DFT results

Au (1 1 0), thickness t = 10.1 Å by EAM (force field) → E_surf 0.98 J/m^2 [lab value: Au (fcc, Fm-3m): mean surface energy 1.4 J/m² (solid surface tension)]
B1 W2 (1 0 1) (I4/mcm), thickness t = 5.4 Å by GGA-PBE → E_surf 3.36 J/m^2
Nb5Se2S2 (C2/m), (001) surface, 13.8 Å film by PET-MAD-S 1.6 (machine-learned potential) → E_surf 0.69 J/m^2
InGaAlAs3 (P3m1), (11-20) surface, 6.2 Å film by GGA-PBEsol → E_surf 0.68 J/m^2
Cd3 Se2 Te1 (11-20) (P3m1), thickness t = 8.8 Å by GGA-PBEsol → E_surf 0.28 J/m^2
Ba1 Fe2 O1 S2 (1 0 0) (Pmmn), thickness t = 3.8 Å by GGA-PBEsol → E_surf 0.50 J/m^2
LiNbO3-type LiTaO3 (11-20), thickness t = 5.2 Å by MACE-MPA-0 (machine-learned potential) → E_surf 0.95 J/m^2
Ge1 Ni2 Si1 (0 1 0) (Pmc2_1), thickness t = 17.2 Å by LDA (remark: doubtful: it includes the strain energy of another functional's geometry) → E_surf 2.35 J/m^2
Al1 As3 In2 (1 0 0) (I-4m2), thickness t = 8.4 Å by SevenNet-l3i5 (machine-learned potential) → E_surf 0.49 J/m^2
L11 PtCu (11-20), thickness t = 5.5 Å by EAM (force field) → E_surf 2.60 J/m^2
TiAgAl2 (P4/mmm), (110) surface, 4.1 Å film by GGA-PBEsol → E_surf 1.48 J/m^2
Al1 B3 N3 P1 (0 1 0) (Cm), thickness t = 7.0 Å by GGA-PBEsol → E_surf 1.18 J/m^2
InGaBi2 (P3m1), (11-20) surface, 6.9 Å film by GGA-PBEsol → E_surf 0.30 J/m^2
galena (PbS) (Fm-3m), (110) surface, 6.4 Å film by SCAN (remark: doubtful: it includes the strain energy of another functional's geometry) → E_surf 0.69 J/m^2
orthorhombic ZnAs (0 0 1), thickness t = 11.5 Å by r²SCAN (remark: doubtful: it includes the strain energy of another functional's geometry) → E_surf 0.51 J/m^2
Al1 Ga2 P3 (0 1 0) (Imm2), thickness t = 17.5 Å by MS2 (remark: doubtful: it includes the strain energy of another functional's geometry) → E_surf 0.87 J/m^2